DFT results

Crystal, Symmetry, System, Method, Remark, Surface energy [J/m²]
(110) SrY3In2 surface, Pmc21, 4.7 Å film, BLYP, doubtful: it includes the strain energy of another functional's geometry, 0.79
Na2TiTeO6, R-3, "(11-20) surface, 8.1 Å film", LDA, doubtful: it includes the strain energy of another functional's geometry, 1.35
(100) Y5SiSe5 surface, C2/m, 12.1 Å film, r2SCAN, -, 1.25
(010) Hf2TaMoSi2 surface, Pmc21, 16.5 Å film, r2SCAN, -, 2.72
(100) Rb2NiH4 surface, I4/mmm, 14.6 Å film, HSE06, -, 0.24
Cu4ZnAl, C2/m, "(010) surface, 7.0 Å film", MACE-MPA-0 (machine-learned potential), -, 1.44
(100) BaIrPdIn2 surface, P4/nmm, 4.7 Å film, HSEsol+SOC, doubtful: it includes the strain energy of another functional's geometry, 0.69
(0001) cobalt(III) selenide surface, R-3c, 10.3 Å film, r2SCAN, -, 0.99
La2Rh2Bi, P4/mbm, "(100) surface, 11.5 Å film", WC, doubtful: it includes the strain energy of another functional's geometry, 1.09
(100) LaAuAl surface, Imm2, 9.2 Å film, PET-MAD-S 1.6 (machine-learned potential), -, 1.29
(100) In5Sn2Bi4 surface, P2/m, 8.3 Å film, HSE06, doubtful: it includes the strain energy of another functional's geometry, 0.28
TaRh4Al5, P4/mmm, "(110) surface, 6.2 Å film", HSE06, doubtful: it includes the strain energy of another functional's geometry, 2.18